First-principles data

Formula & Symmetry & Theory & Result & observed \\
\hline
Pa$_3$Te & Pm$\bar{3}$m & r²SCAN & formation energy from the elements -0.41 eV per atom & - \\
orthorhombic potassium dihydrogen arsenate & - & r2SCAN+rVV10 & formation energy from the elements -1.51 eV per atom & KH2AsO4 (I-42d): formation enthalpy = -271.2 kcal/mol (298 K) \\
RbBF4 & F-43m & r2SCAN, of the electrons alone, at long wavelengths & index of refraction (n) 1.324; birefringence 0.000 & RbBF4 (Pnma): refractive index = 1.333 (at 589 nm) \\
ThZnSbP & P3m1 & HSE & calculated direct band gap 1.80 eV; mass per unit volume 6.75 g/cm^3; ΔE vs. competing phases 174 meV/atom & - \\
OsIrP & F-43m & r²SCAN & solar absorptance of a flat surface 25 %; quasi-static Q$_{LSPR}$ (−ε$_1$/ε$_2$) at 450 nm 0.00; 450 nm reflectivity 35 %; variation of reflectance R with polarisation at 450 nm 0 points & - \\
Hg$_2$PdF$_4$ & Immm & r2SCAN+rVV10 & static ε$_r$ 9.2 & - \\
KSrNi$_4$As$_4$ & Cmmm & r2SCAN+rVV10, from the Fermi surface & average plasma frequency 4.11 eV & - \\
CaSi(BO$_3$)$_2$ & R$\bar{3}$ & r²SCAN & formation energy from the elements -2.90 eV per atom & - \\
Li2AgPb & F-43m & r²SCAN & formation energy from the elements -0.30 eV per atom & - \\
BiRhTe & P2$_1$3 & rev-vdW-DF2 & formation energy from the elements -0.35 eV per atom & - \\
BiRuTe & P2$_1$/c & HSE & calculated electronic band gap 0.82 eV & - \\
In$_3$AsSe$_3$ & Amm2 & r²SCAN & mass per unit volume 5.19 g/cm^3; ΔE vs. competing phases 9 meV/atom; E$_{coh}$ 3.12 eV per atom & - \\
BaLaTi2S6 & P-6m2 & r2SCAN+rVV10 & mass per unit volume 4.42 g/cm^3; ΔE vs. competing phases 76 meV/atom; E$_{coh}$ 5.44 eV per atom; density of states at the Fermi level 0.12 per eV per atom & - \\
Na$_4$Ag$_2$Se$_3$ & Imm2 & HSE & calculated direct band gap 2.67 eV; mass per unit volume 3.75 g/cm^3 & - \\
YRhH$_3$ & Pm$\bar{3}$m & a learned potential, on a structure that the potential relaxed and DFT didn't & mean atomic volume of the structure optimised with a machine-learned potential and not with DFT 9.53 Å³ per atom; MLFF formation energy E$_{form}$ of the MLFF-optimised structure without DFT re-optimisation -0.571 eV per atom; MLIP energy above competing phases (MLIP-relaxed structure, no DFT relaxation) 88 meV/atom & - \\
Al$_2$Ti$_3$S$_6$Cl$_6$ & P$\bar{3}$1m & r2SCAN+D4 & mass per unit volume 2.79 g/cm^3; ΔE vs. competing phases 5 meV/atom & - \\
CaGe$_3$HCl$_5$ & P3m1 & r²SCAN & minimum CB to CB+1 separation ΔE$_{min}$ around the CBM 0.05 eV; closest approach in energy of the top valence band to the next lower band around the VBM 0.00 eV; splitting between the spin-up and spin-down conduction band minima 0.00 eV; energy separation between the VBM and the opposite-spin valence band edge 0.00 eV; r2SCAN mean in-plane electron effective mass m$_e$* 0.07 m_0 & - \\
LuMo$_2$Ga$_4$ & I4/mmm & anisotropic Eliashberg theory in PBEsol & anisotropic Eliashberg T$_c$ 0.9 K & - \\
copper tantalum nitride & P2$_1$/m & GGA-PBEsol & mass per unit volume 9.33 g/cm^3 & - \\
GeSi2O6 & P31 & r²SCAN & total magnetic moment per atom 0.00 Bohr magnetons per atom & - \\
InCl & Cmcm & r²SCAN & calculated electronic band gap 1.43 eV & - \\
BaCdSbH & P3m1 & r²SCAN & mass per unit volume 5.93 g/cm^3; ΔE vs. competing phases -82 meV/atom; E$_{coh}$ 2.76 eV per atom & - \\
Cs$_2$TeSe$_4$ & C2/m & r2SCAN+rVV10 & electron effective mass for density of states calculations 0.64 m_0; minimum directional electron effective mass 0.30 m_0; m*$_e$ along the heaviest axis 1.68 m_0; energy separation to the next conduction band at the CBM 0.94 eV; hole DOS mass 2.73 m_0; effective hole mass m$_h$* along the direction of smallest mass 0.54 m_0 & - \\
Na$_7$Pd$_3$As$_2$ & P$\bar{3}$m1 & r²SCAN & formation energy from the elements -0.37 eV per atom & - \\